Within DFT (PBEsol), BSb (space group F-43m) is found to have a birefringence n_∥ − n_⊥ relative to the optic axis of 0.000.

TiPtSi (space group F-43m) was studied in DFT (PBE), where its birefringence n_∥ − n_⊥ relative to the optic axis equals 0.000.

Within DFT (PBE), spinel CdIn2O4 is found to have a birefringence n_∥ − n_⊥ relative to the optic axis of 0.000.

Mg3As2 (space group Pn-3m) was studied in DFT (PBEsol), where its birefringence n_∥ − n_⊥ relative to the optic axis equals 0.000.